Within G0W0@ωB97X-D3(BJ)//ωB97X-D3(BJ), gaseous SiMe2(NEtMe) (name: (ethylmethylamido)dimethylsilicon) (remark: not checked against measurements) is found to have a binding energy of occupied level 13 (counted from the highest, with levels of like energy grouped) of 15.0 eV, a binding energy of occupied level 14 (counted from the highest, with levels of like energy grouped) of 15.0 eV, a binding energy of occupied level 15 (counted from the highest, with levels of like energy grouped) of 15.8 eV, a binding energy of occupied level 16 (counted from the highest, with levels of like energy grouped) of 16.9 eV, a binding energy of occupied level 17 (counted from the highest, with levels of like energy grouped) of 19.7 eV and a binding energy of occupied level 18 (counted from the highest, with levels of like energy grouped) of 21.9 eV.
Within G0W0@ωB97X-D3(BJ)//ωB97X-D3(BJ), gaseous W(CO)5(CNMe) (name: pentacarbonyl(methyl isocyanide)tungsten) (remark: not checked against measurements) is found to have a binding energy of occupied level 13 (counted from the highest, with levels of like energy grouped) of 18.9 eV, a binding energy of occupied level 14 (counted from the highest, with levels of like energy grouped) of 19.0 eV, a binding energy of occupied level 15 (counted from the highest, with levels of like energy grouped) of 25.4 eV, a binding energy of occupied level 16 (counted from the highest, with levels of like energy grouped) of 30.3 eV and a binding energy of occupied level 17 (counted from the highest, with levels of like energy grouped) of 34.1 eV.